MgAg2SnTe2Se2 (Fmm2)
functional: r2SCAN meta-GGA
ΔH_f: -0.5 eV per atom

Al6Ir2NbTa3 (P3m1)
functional: PET-OMat-S (machine-learned potential)
ΔH_f: -0.6 eV per atom

In2KCsF6 (R3)
functional: HSE06 hybrid DFT
ΔH_f: -2.6 eV per atom

Ta4C2SbAs (P-6m2)
functional: r2SCAN meta-GGA
ΔH_f: -0.5 eV per atom

Ga2Al2La3 (Immm)
functional: r2SCAN meta-GGA
ΔH_f: -0.6 eV per atom

Bi3Se4 (R-3m), two-dimensional structure, 1L
functional: PET-OMat-S (machine-learned potential)
remark: doubtful: it includes the strain energy of another functional's geometry
ΔH_f: -0.3 eV per atom

MgCa3O8 (R-3)
functional: DFT-LDA
remark: doubtful: it includes the strain energy of another functional's geometry
ΔH_f: -2.2 eV per atom

In4AsNSb2 (Pm)
functional: WC
remark: doubtful: it includes the strain energy of another functional's geometry
ΔH_f: 0.1 eV per atom

TlK2Br3 (Immm)
functional: BLYP
remark: doubtful: it includes the strain energy of another functional's geometry
ΔH_f: -1.6 eV per atom

VNb3O10 (Pm)
functional: SOGGA
remark: doubtful: it includes the strain energy of another functional's geometry
ΔH_f: -2.6 eV per atom

Ni2Cu2Fe2Pd (P-1)
functional: HSE06 hybrid DFT
remark: doubtful: it includes the strain energy of another functional's geometry
ΔH_f: -0.1 eV per atom

LuY3Si4 (Cm)
functional: PET-OMat-S (machine-learned potential)
ΔH_f: -0.8 eV per atom

InRbP (C2/m)
functional: MACE-MPA-0 (machine-learned potential)
ΔH_f: -0.4 eV per atom

Ga5AlIn2P6Sb2 (Pm)
functional: DFT (PBEsol)
ΔH_f: -0.2 eV per atom

Hg3ZnGe2Te8 (C2)
functional: optB88-vdW
remark: doubtful: it includes the strain energy of another functional's geometry
ΔH_f: -0.1 eV per atom

SnTiNb2S8 (C2), sheet, 1 layer
functional: r2SCAN+D3(BJ)
ΔH_f: -1.0 eV per atom

Sc2TeSeCl2 (C2/c)
functional: r2SCAN+D3(BJ)
ΔH_f: -2.0 eV per atom

Ni5PdAgBi (Amm2)
functional: HSE06 hybrid DFT
remark: doubtful: the cell isn't fully relaxed
ΔH_f: 0.0 eV per atom

La8AsP3Se4 (C2)
functional: AM05
remark: doubtful: it includes the strain energy of another functional's geometry
ΔH_f: -1.9 eV per atom

CaRhZn2 (Cmcm)
functional: r2SCAN meta-GGA
ΔH_f: -0.4 eV per atom

La2Pt2Si3Ge (Amm2)
functional: BEEF-vdW
remark: doubtful: it includes the strain energy of another functional's geometry
ΔH_f: -1.0 eV per atom

Na2GeS3 (P21/c)
functional: r2SCAN+D3(BJ)
ΔH_f: -1.1 eV per atom

Sc5Se4S (Immm)
functional: HSE06 hybrid DFT
remark: doubtful: it includes the strain energy of another functional's geometry
ΔH_f: -1.8 eV per atom

Rb2InBr5 (P4/mmm)
functional: PBEsol+D3
ΔH_f: -1.7 eV per atom